Calculated properties

rev-vdW-DF2 run on ZrSc3N4 in Pm-3m, neutral Zr vacancy, 32-atom cell finished: density of states within about 0.4 eV of the Fermi level = 0.052 states/eV per atom
r²SCAN+rVV10 run on Mg2CdSe3 in Cc, I substituting for Se (site 2 of 3), 1 in 18 (remark: doubtful: it includes the strain energy of another functional's geometry) finished: substitution energy = 1.90 eV
HSE06 run on CaCu2Pt3 in #191, neutral calcium on the copper site, periodic cell with 36 atoms finished: density of states within about 0.4 eV of the Fermi level = 0.275 states/eV per atom
r2SCAN run on Pt8Ti in #139, gold atom occupying a titanium lattice site, dopant: Au, 12.5% finished: lattice constant a = 8.354 Å, lattice constant c = 3.921 Å, mean distance from the doped site to its 12 nearest neighbours = 2.795 Å, change in volume per atom = 0.325 %
HSE06 run on Au3Co4NaO8 in #44 finished: mean distance from Na to its 2 nearest neighbours = 2.109 Å
HSE12s run on In4SSe3, phosphorus atom occupying a sulfur lattice site (site 2 of 2) in a sheet, substitution level 1/4 finished: electron affinity = 5.49 eV
PBEsol+D3(BJ) run on Ga2In2S3Te in #6, lead atom occupying an indium lattice site (6-fold site), substitution level 1/8 finished: net spin moment of the cell = 0.996 μB, largest spin moment on one atom = 0.230 μB
PBEsol run on InPt3Sr2Zn4 in #21, aluminum atom occupying a zinc lattice site (site 1 of 3), substitution level 1/12 finished: density of states within about 0.4 eV of the Fermi level = 0.423 states/eV per atom
r2SCAN run on La2Au3ZnGa4 in P-4m2, neutral H interstitial, 30-atom cell, from the pure elements finished: defect formation energy = -0.03 eV
HSE06 run on AgCdCuSiTe4 in #5 finished: density = 5.715 g/cm³, mean distance to the nearest neighbour = 2.615 Å, mean distance from Cu to its 4 nearest neighbours = 2.595 Å, mean distance from Ag to its 4 nearest neighbours = 2.773 Å
optB88-vdW run on HfV4Zr in #216 finished: density of states within about 0.4 eV of the Fermi level = 1.848 states/eV per atom
HSE06 run on BiSc5Se4(0 0 1) surface in #71, 9.7 Å thick film finished: density of states within about 0.2 eV of the Fermi level = 0.434 states/eV per atom